Simulation summary

| compound | symmetry | system | theory | remark | Seebeck coefficient at 600 K (doping 1e+18 per cm³) [μV/K] | Seebeck coefficient at 600 K (doping 1e+19 per cm³) [μV/K] | Seebeck coefficient at 600 K (doping 1e+20 per cm³) [μV/K] | Seebeck coefficient at 600 K (doping 1e+21 per cm³) [μV/K] |
|---|---|---|---|---|---|---|---|---|
| TbAgPb | P63mc | electrons | r²SCAN + spin-orbit coupling | The undoped crystal's own electrons and holes change the coefficient by 10 μV/K or more up to 10²¹ per cm³ at 300 K, up to 10²¹ at 600 K and up to 10²¹ at 900 K, and the second set's often at heavier doping and lower temperature too. Those values hang on the overlap, and on giving electrons and holes the same relaxation time. r2SCAN can close a real gap. In the DFT code and without spin-orbit coupling, HSE06 gives these bands no gap | -28 | -28 | -29 | -31 |